DFT results

crystal, system, theory, remark, result
"Si3H8* → SiH3SiH2* + SiH3* over RhSi(011) in the MnP structure type (b < a < c), Si-terminated, carrying 12.6 Si/nm²", A = 1.58 nm², harmonic transition-state theory on RPBE//rev-vdW-DF2, the search may have missed a lower arrangement of the layer, "log10 of the backward rate constant in s⁻¹ (300 °C, per site at unit coverages) -4.8; log10 of the reaction probability per collision from the gas (300 °C) -15.7"
the reaction O2* → 2 O* on Ir(111) precovered with 3.1 acac per nm², "1.61 nm² cell, acac: acetylacetonate", harmonic transition-state theory on rev-vdW-DF2, this method missed its lab check on clean surfaces' barriers; the layer rearranges into a lower form than its reference; the layer has a lower arrangement that the search missed; counts from the reactant's rearranged layer; the search may have missed a lower arrangement of the layer, "log10 of the backward rate constant in s⁻¹ (300 °C, per site at unit coverages) -6.6"
"decomposition of SiH3CH3* to SiH2CH3* + H* on Ru/Si-terminated RuSi(110) in the CsCl structure type, preloaded with 7.2 Cl/nm²", A = 0.97 nm², harmonic transition-state theory on r²SCAN+rVV10//rev-vdW-DF2, "the same calculation in rev-vdW-DF2 missed its lab check on clean surfaces' barriers; the surface itself rearranges; the layer rearranges into a higher form than its reference, and a lower one may exist", "log10 of the backward rate constant in s⁻¹ (300 °C, per site at unit coverages) 7.3; log10 of the reaction probability per collision from the gas (300 °C, if the layer doesn't block it) -0.7"
Si(CH3)3(OC(CH3)(CHC(CH3)(O)))* → Si(CH3)2(OC(CH3)(CHC(CH3)(O)))* + CH3* on the Co(0001) surface, -, harmonic transition-state theory on RPBE//rev-vdW-DF2, DFT didn't follow the whole path, "log10 of the backward rate constant in s⁻¹ (300 °C, per site at unit coverages) -0.5; log10 of the reaction probability per collision from the gas (300 °C) -29.3"